Formula; Space group; System; Functional; Surface energy [J/m2]
HoPd3S4; Pm-3n; (111) surface; r2SCAN meta-GGA; 0.8